DFT results

At the DFT-r2SCAN level, Y5Pd2Au in I4/mcm shows an average Bader charge of Y of 1.43 e, an average Bader charge of Pd of -2.16 e and an average Bader charge of Au of -2.70 e.
At the DFT-r2SCAN level, Y2ScRu5B2 in P4/mbm shows a mean Bader atomic volume of yttrium of 13.2 Å3, a mean Bader atomic volume of scandium of 10.2 Å3, a mean Bader atomic volume of ruthenium of 18.7 Å3 and a mean Bader atomic volume of boron of 8.3 Å3.
At the r2SCAN+rVV10 level, Nb2S in P4/nmm shows a bandwidth of hyperbolic dispersion of 0.00 eV and an average interband ε₂ between 800 and 2500 nm of 45.
According to r2SCAN+rVV10, Tl2CuHgBr6 in C2/m has a total magnetic moment per atom of 0.00 μB/atom.
At the DFT-r2SCAN level, AgNi4S8 in F-43m shows a Ni–S nearest-neighbor distance of 2.26 angstrom and an Ag–S nearest-neighbor distance of 2.38 angstrom.
According to r2SCAN+rVV10, C5H4NBr3 in C2/m has a nitrogen electric field gradient (Vzz) of 2.13 ×10²¹ V/m², an electric field gradient asymmetry η at the nitrogen nucleus of 0.27, an absolute value of eQV_zz/h at the nitrogen nucleus of 1.05 MHz and a highest-frequency N NQR line of 0.860 MHz.
According to DFT-r2SCAN, NaBi6O4(AsO4)4 in P-1 has a calculated energy gap including spin-orbit interaction of 0.00 eV.
At the r2SCAN+U level, Ti3TaO8 in P1 shows an electron density-of-states effective mass of 13 m0, an effective conduction band density of states (300 K) of 1.1e+21 per cm³, a CB1–CB2 separation within the CBM spin channel of 0.01 eV, a hole density-of-states effective mass of 25 m0, an effective DOS Nv (T = 300 K) of 3.1e+21 per cm³ and a separation of the two highest valence bands in the VBM spin channel of 2.56 eV.
According to r2SCAN+rVV10, PdPt2Bi4 in C2/m has a bandwidth of hyperbolic dispersion of 0.00 eV and an average interband ε₂ between 800 and 2500 nm of 54.
At the r2SCAN+rVV10 level, Na2PbHgCl6 in R3 shows a lead electric field gradient (Vzz) of 5.18 ×10²¹ V/m² and an electric field gradient asymmetry η at the lead nucleus of 0.00.
According to r2SCAN+rVV10, K2Bi2US6 in C2/m has a total magnetic moment per atom of 0.00 μB/atom.
According to DFT-r2SCAN, Sr2Pd3AlSn4 in P-4m2 has an interband contribution to ε2 at 3 eV of 9.2 and an interband contribution to ε2 at 5 eV of 6.2.